[DFT (r2SCAN)] orthorhombic Ca3Zn8Al3 (Immm): shear modulus G = 39.4 GPa, elastic modulus (E) = 98.2 GPa, Poisson ratio = 0.25, crystallographic density Dx = 4.64 g/cc, inverse volume compressibility = 64.5 GPa, universal elastic anisotropy (AU) = 0.62
[DFT (r2SCAN)] tetragonal La2Pt3ZnAl4 (P-4m2): shear modulus G = 25.1 GPa, elastic modulus (E) = 70.1 GPa, Poisson ratio = 0.40, crystallographic density Dx = 8.76 g/cc, inverse volume compressibility = 114 GPa, universal elastic anisotropy (AU) = 0.97
[DFT (r2SCAN)] tetragonal YZrSi (P4/nmm): shear modulus G = 47.2 GPa, elastic modulus (E) = 120 GPa, Poisson ratio = 0.27, crystallographic density Dx = 5.04 g/cc, inverse volume compressibility = 87.4 GPa, universal elastic anisotropy (AU) = 0.21
[r2SCAN+rVV10] monoclinic C10H8Ag3ClN2O4S2 (C2/c): shear modulus G = 5.7 GPa, elastic modulus (E) = 15.7 GPa, Poisson ratio = 0.38, crystallographic density Dx = 3.02 g/cc, inverse volume compressibility = 20.4 GPa, universal elastic anisotropy (AU) = 6.3
[r2SCAN+rVV10] triclinic C12H14Cu3N16O6 (P-1): shear modulus G = 8.5 GPa, elastic modulus (E) = 21.9 GPa, Poisson ratio = 0.28, crystallographic density Dx = 2.10 g/cc, inverse volume compressibility = 15.4 GPa, universal elastic anisotropy (AU) = 2.9
[DFT (r2SCAN)] tetragonal EuPtGe3 (I4mm): shear modulus G = 37.3 GPa, elastic modulus (E) = 98.8 GPa, Poisson ratio = 0.33, crystallographic density Dx = 9.33 g/cc, inverse volume compressibility = 94.6 GPa, universal elastic anisotropy (AU) = 0.01
[DFT (r2SCAN)] La4AgZn3 (P4/mmm): shear modulus G = 23.2 GPa, elastic modulus (E) = 60.3 GPa, Poisson ratio = 0.30, crystallographic density Dx = 6.67 g/cc, inverse volume compressibility = 50.5 GPa, universal elastic anisotropy (AU) = 0.89
[DFT (r2SCAN)] orthorhombic CaSeO4 (calcium selenate) (Cmcm): shear modulus G = 29.2 GPa, elastic modulus (E) = 75.5 GPa, Poisson ratio = 0.30, crystallographic density Dx = 3.64 g/cc, inverse volume compressibility = 61.2 GPa, universal elastic anisotropy (AU) = 2.7; vs measured: CaSeO4 (tetragonal, I41/a): density = 3.93 g/cm³
[r2SCAN+U] BaFe12O19 (P63/mmc): shear modulus G = 81.3 GPa, elastic modulus (E) = 212 GPa, Poisson ratio = 0.31, crystallographic density Dx = 5.26 g/cc, inverse volume compressibility = 181 GPa, universal elastic anisotropy (AU) = 0.08; vs measured: Young's modulus = 152 GPa (298 K, isotropic material), Poisson's ratio = 0.28 (ceramic, 296 K, sintered magnet), density = 5.3 g/cm³ (magnetoplumbite, powder)
[DFT (r2SCAN)] orthorhombic CaLaIr2Al (Imm2): shear modulus G = 39.6 GPa, elastic modulus (E) = 105 GPa, Poisson ratio = 0.33, crystallographic density Dx = 9.18 g/cc, inverse volume compressibility = 99.4 GPa, universal elastic anisotropy (AU) = 0.52
[r2SCAN+rVV10] trigonal RbK5As2 (P3m1): shear modulus G = 7.6 GPa, elastic modulus (E) = 19.6 GPa, Poisson ratio = 0.28, crystallographic density Dx = 2.40 g/cc, inverse volume compressibility = 15.2 GPa, universal elastic anisotropy (AU) = 0.70
[DFT (r2SCAN)] orthorhombic Lu2CoB6 (Pbam): shear modulus G = 178 GPa, elastic modulus (E) = 409 GPa, Poisson ratio = 0.15, crystallographic density Dx = 8.93 g/cc, inverse volume compressibility = 192 GPa, universal elastic anisotropy (AU) = 0.17
[DFT (r2SCAN)] monoclinic SrCa3Cu2O6 (Cm): shear modulus G = 67.2 GPa, elastic modulus (E) = 170 GPa, Poisson ratio = 0.26, crystallographic density Dx = 4.61 g/cc, inverse volume compressibility = 116 GPa, universal elastic anisotropy (AU) = 0.71
[DFT (r2SCAN)] orthorhombic UO2Cl2 (uranyl dichloride) (Pnma): shear modulus G = 17.1 GPa, elastic modulus (E) = 42.5 GPa, Poisson ratio = 0.25, crystallographic density Dx = 5.25 g/cc, inverse volume compressibility = 23.7 GPa, universal elastic anisotropy (AU) = 1.9; vs measured: density = 5.43 g/cm³
[r2SCAN+rVV10] orthorhombic C13H11ClCuN3 (Cmc21): shear modulus G = 5.9 GPa, elastic modulus (E) = 15.7 GPa, Poisson ratio = 0.32, crystallographic density Dx = 1.80 g/cc, inverse volume compressibility = 14.1 GPa, universal elastic anisotropy (AU) = 1.5
[DFT (r2SCAN)] YAl2N3 (Cmc21): shear modulus G = 82.3 GPa, elastic modulus (E) = 214 GPa, Poisson ratio = 0.30, crystallographic density Dx = 4.12 g/cc, inverse volume compressibility = 176 GPa, universal elastic anisotropy (AU) = 0.17
[DFT (r2SCAN)] tetragonal RuRhGa2 (P4/mmm): shear modulus G = 105 GPa, elastic modulus (E) = 272 GPa, Poisson ratio = 0.29, crystallographic density Dx = 10.6 g/cc, inverse volume compressibility = 221 GPa, universal elastic anisotropy (AU) = 0.00
[DFT (r2SCAN)] hexagonal Ti4GePN2 (P-6m2): shear modulus G = 114 GPa, elastic modulus (E) = 285 GPa, Poisson ratio = 0.25, crystallographic density Dx = 5.38 g/cc, inverse volume compressibility = 189 GPa, universal elastic anisotropy (AU) = 0.34
[DFT (r2SCAN)] ScCoZn2 (Cmcm): shear modulus G = 30.3 GPa, elastic modulus (E) = 82.2 GPa, Poisson ratio = 0.36, crystallographic density Dx = 6.39 g/cc, inverse volume compressibility = 91.5 GPa, universal elastic anisotropy (AU) = 10
[DFT (r2SCAN)] tetragonal UPtGa5 (P4/mmm): shear modulus G = 64.8 GPa, elastic modulus (E) = 161 GPa, Poisson ratio = 0.24, crystallographic density Dx = 10.1 g/cc, inverse volume compressibility = 105 GPa, universal elastic anisotropy (AU) = 0.14
[DFT (r2SCAN)] orthorhombic Ba3GaAlGe2 (Imm2): shear modulus G = 23.4 GPa, elastic modulus (E) = 57.8 GPa, Poisson ratio = 0.24, crystallographic density Dx = 4.90 g/cc, inverse volume compressibility = 36.3 GPa, universal elastic anisotropy (AU) = 0.59
[DFT (r2SCAN)] monoclinic CaP2S6 (C2/c): shear modulus G = 10.9 GPa, elastic modulus (E) = 28.7 GPa, Poisson ratio = 0.31, crystallographic density Dx = 2.28 g/cc, inverse volume compressibility = 25.2 GPa, universal elastic anisotropy (AU) = 1.7
[DFT (r2SCAN)] monoclinic Eu3Al2P4 (C2/c): shear modulus G = 35.6 GPa, elastic modulus (E) = 88.5 GPa, Poisson ratio = 0.24, crystallographic density Dx = 4.97 g/cc, inverse volume compressibility = 56.8 GPa, universal elastic anisotropy (AU) = 0.51; vs measured: Eu3Al2P4 (phase not stated): density = 4.858 g/cm³ (single crystal, 200 K, X-ray density, X-ray diffraction)
[DFT (r2SCAN)] ScHf2TiP4 (P2/m): shear modulus G = 85.1 GPa, elastic modulus (E) = 207 GPa, Poisson ratio = 0.22, crystallographic density Dx = 6.80 g/cc, inverse volume compressibility = 123 GPa, universal elastic anisotropy (AU) = 0.79
[DFT (r2SCAN)] orthorhombic Ti3VGa2 (Cmmm): shear modulus G = 63.5 GPa, elastic modulus (E) = 161 GPa, Poisson ratio = 0.27, crystallographic density Dx = 5.92 g/cc, inverse volume compressibility = 117 GPa, universal elastic anisotropy (AU) = 1.2
[r2SCAN+U+rVV10] orthorhombic TiBr2F (Immm): shear modulus G = 20.7 GPa, elastic modulus (E) = 50.7 GPa, Poisson ratio = 0.22, crystallographic density Dx = 4.06 g/cc, inverse volume compressibility = 21.4 GPa, universal elastic anisotropy (AU) = 4.8
[r2SCAN+rVV10] orthorhombic Rb2AuH (Cmcm): shear modulus G = 8.0 GPa, elastic modulus (E) = 20.5 GPa, Poisson ratio = 0.27, crystallographic density Dx = 4.81 g/cc, inverse volume compressibility = 15.0 GPa, universal elastic anisotropy (AU) = 0.43
[DFT (r2SCAN)] tetragonal YBi(PO4)2 (I-4m2): shear modulus G = 49.1 GPa, elastic modulus (E) = 132 GPa, Poisson ratio = 0.34, crystallographic density Dx = 5.39 g/cc, inverse volume compressibility = 133 GPa, universal elastic anisotropy (AU) = 4.7
[DFT (r2SCAN)] orthorhombic Y2Zn (Pnma): shear modulus G = 31.4 GPa, elastic modulus (E) = 78.9 GPa, Poisson ratio = 0.26, crystallographic density Dx = 5.20 g/cc, inverse volume compressibility = 54.1 GPa, universal elastic anisotropy (AU) = 0.62
[DFT (r2SCAN)] hexagonal V2ZnC (P63/mmc): shear modulus G = 110 GPa, elastic modulus (E) = 273 GPa, Poisson ratio = 0.24, crystallographic density Dx = 6.31 g/cc, inverse volume compressibility = 175 GPa, universal elastic anisotropy (AU) = 0.02
[DFT (r2SCAN)] orthorhombic SrPdTl2 (Cmcm): shear modulus G = 11.0 GPa, elastic modulus (E) = 30.6 GPa, Poisson ratio = 0.39, crystallographic density Dx = 9.68 g/cc, inverse volume compressibility = 39.5 GPa, universal elastic anisotropy (AU) = 15
[DFT (r2SCAN)] tetragonal Pb2OF2 (P42/nmc): shear modulus G = 18.3 GPa, elastic modulus (E) = 46.5 GPa, Poisson ratio = 0.27, crystallographic density Dx = 8.08 g/cc, inverse volume compressibility = 33.1 GPa, universal elastic anisotropy (AU) = 0.48; vs measured: density = 8.16 g/cm³ (single crystal, measured density)